First-principles data

Formula; Space group; Functional; Formation energy [eV per atom]
orthorhombic Ti6NbSb; Amm2; DFT (r2SCAN); -0.18